Calculated properties

crystal; space group; system; method; ε_s
monoclinic Mg2BN2Br; C2/c; at 2 GPa; r²SCAN; 9